With r2SCAN+rVV10, we obtain for rhombohedral yttrium platinum bismuth antimonide Y₂Pt₂BiSb [R3m] a formation enthalpy of -1.3 eV per atom.
With PBEsol, we obtain for RhCo [P3m1] (P3m1 order with 12% unlike pairs) a total magnetic moment per atom of 0.9 μ_B/atom.
With SevenNet-0 (machine-learned potential), we obtain for rhombohedral cesium gold fluoride CsAuF₂ [R3̄m] a volume of 21 Å³/atom.
With PBE+D3(BJ), we obtain for trigonal W₂S₃Se [P3m1] (-1% biaxial strain in the (0001) plane) a (0001) out-of-plane strain of 0.346 %.